DFT results

Fr2Al2Sb2O7 (space group P-3m1) was studied in r2SCAN meta-GGA, where its splitting of the top two valence bands equals 0.00 eV.

Within r2SCAN meta-GGA, CsBa2Zn2F9 (space group R3m) is found to have a splitting of the top two valence bands of 0.00 eV.

Within r²SCAN+rVV10, C2H10N12O (space group P-1) is found to have a splitting of the top two valence bands of 0.00 eV.

CdS (cadmium monosulfide) (space group R3m) was studied in r²SCAN+rVV10, where its splitting of the top two valence bands equals 0.00 eV.

Within r2SCAN meta-GGA, CaSb3F15 (space group P2_12_12_1) is found to have a splitting of the top two valence bands of 0.00 eV.

NaTlCl4 (space group I4_1/a) was studied in r²SCAN+rVV10, where its splitting of the top two valence bands equals 0.00 eV.

CsNdS2 (space group P6_3/mmc) was studied in r²SCAN+rVV10, where its splitting of the top two valence bands equals 0.00 eV.

NaAcMo2O8 (space group I-4) was studied in r2SCAN meta-GGA, where its splitting of the top two valence bands equals 0.00 eV.

LiInF4 (space group Pbcn) was studied in r2SCAN meta-GGA, where its splitting of the top two valence bands equals 0.00 eV.

Within r²SCAN+rVV10, MgCdSe2 (space group Cm) is found to have a splitting of the top two valence bands of 0.00 eV.

Within r²SCAN+rVV10, MoO3·H2O (space group P-1) is found to have a splitting of the top two valence bands of 0.02 eV.

hungchaoite (MgB4O5(OH)4·7H2O) was studied in r²SCAN+rVV10, where its splitting of the top two valence bands equals 0.00 eV.

Within r²SCAN+rVV10, YOAt (space group P4/nmm) is found to have a splitting of the top two valence bands of 0.00 eV.

LaSeCl (space group Pnma) was studied in r²SCAN+rVV10, where its splitting of the top two valence bands equals 0.13 eV.

Within r2SCAN meta-GGA, LiScGeO4 (space group Pnma) is found to have a splitting of the top two valence bands of 0.00 eV.

CaTi2O5 (space group Pmmn) was studied in r2SCAN meta-GGA, where its splitting of the top two valence bands equals 0.00 eV.